Simulation summary

Q: What does the study of doping limits (r2SCAN+rVV10, against HSE06's band edges) give for rhombohedral ordered Mg2Ge0.5Si0.5 in R-3m, No. 166?
A: The p-type doping limit above the valence-band top is -0.39 eV and the n-type doping limit below the conduction-band bottom is -0.65 eV.